Computed values

Rb2VF4 (space group I4/mmm, No. 139) was studied in GGA-PBEsol, where its ΔHf equals -2.64 eV atom⁻¹.

Sn3STe3Se2 (space group P1) was studied in optB86b-vdW (remark: doubtful: it includes the strain energy of another functional's geometry), where its ΔHf equals -0.23 eV atom⁻¹.

Within PET-OMat-S (machine-learned potential), CdZnGe2P4 (space group I-4, No. 82) is found to have a ΔHf of -0.16 eV atom⁻¹.

Within HSE06 hybrid DFT, MoSiB4 (space group P6/mmm, No. 191) (remark: doubtful: it includes the strain energy of another functional's geometry) is found to have a ΔHf of 0.19 eV atom⁻¹.

Hf2PtTe6 (space group P-3m1, No. 164) was studied in DFT-LDA (remark: doubtful: it includes the strain energy of another functional's geometry), where its ΔHf equals -0.63 eV atom⁻¹.

Within MACE-MPA-0 (machine-learned potential), HfZr2O6 (space group Cm, No. 8) is found to have a ΔHf of -3.52 eV atom⁻¹.

Within GGA-PBEsol, TaNb3BiN3 (space group Cm, No. 8) is found to have a ΔHf of -0.60 eV atom⁻¹.

NaLiCu2S2 (space group Imm2, No. 44) was studied in DFT-LDA (remark: doubtful: it includes the strain energy of another functional's geometry), where its ΔHf equals -0.74 eV atom⁻¹.

AgLiAl2Se4 (space group I-4) was studied in SCAN (remark: doubtful: it includes the strain energy of another functional's geometry), where its ΔHf equals -0.98 eV atom⁻¹.

Within GGA-PBEsol, RbLaSnBr6 (space group P312) is found to have a ΔHf of -1.68 eV atom⁻¹.

Sr2GeN2F2 (space group P-3m1) was studied in GGA-PBEsol, where its ΔHf equals -1.79 eV atom⁻¹.

RbKNa4H6 (space group C2/m) was studied in DFT-LDA, where its ΔHf equals -0.36 eV atom⁻¹.